Simulation summary

bond scission of adsorbed CH₃NCCH₂ that gives CH₃NCCH* and H* on ruthenium (10-11) by r²SCAN+rVV10//rev-vdW-DF2 (remark: not checked against measurements) → reaction energy (each species adsorbed separately) -0.40 eV
MoH* dissociation to Mo* and H* on the Mo(111) surface by optB88-vdW//rev-vdW-DF2 (remark: this method puts whole depositions too far uphill) → reaction energy (each species adsorbed separately) 0.06 eV